Simulation summary

triclinic Cu<sub>2</sub>ZrRuO<sub>6</sub> (copper zirconium ruthenium oxide) [P1, #1] by r²SCAN => net spin moment 0.00 μB/atom
orthorhombic FFe<sub>2</sub>O<sub>5</sub>PrSr [Imm2, #44] by HSE06 => average altermagnetic spin splitting (HSE06) 0.028 eV